DFT results

* wurtzite GaN with Mg on 16.7% of the cation sites and Si on 16.7% of the cation sites, stress-free, one quasi-random Ga32Mg8Si8N48 cell, uniform polarization reversal through the layered hexagonal structure: PBEsol (remark: the same calculation in r2SCAN+rVV10 missed its lab check; real films switch at far lower fields) homogeneous-switching coercive field from the path's steepest slope, forward 40.2 MV/cm, intrinsic E_c from the steepest slope of the path (backward) 41.6 MV/cm
* gaseous GaOCl, name: chlorooxogallium: CCSD(T)//ωB97X-D3(BJ) (remark: not checked against measurements) ionization energy without geometry relaxation 10.53 eV, AIE 10.29 eV, EA_v 0.76 eV, AEA 1.73 eV, vertical detachment energy (VDE) of the anion 2.78 eV
* aqueous cleavage of the Si-Si bond of SiF-Si across the dimer of a nine-atom cage cut from Si(100) and capped with H (a cluster model of silicon) by F⁻, 3 further explicit waters, etchant at 1 mol/L, an alternative to the lowest path found, associative path: ωB97M-V/SMD//B3LYP-D4 (remark: this method missed its lab check; rough, as a constrained structure stands in for a saddle) ΔG‡ at 25 °C (maximum rise in G from the reactants or any prior minimum) 42.3 kJ mol⁻¹
* interstitial O in a TiN(001)/a-Ta2O5/TiN(001) stack, 2.2 Å inside the electrode from interface 1, 8.6×10¹³ per cm²: HSE06 (remark: one site in one model; the defect moves or rebonds away from this site) QTAIM atomic charge of O -1.46 e